{"formula": "SrCaF4", "sg": "P4/mmm", "xc": "PBE", "mixing energy relative to CaF2 and SrF2 in the Fm-3m structure [meV per atom]": 15.59}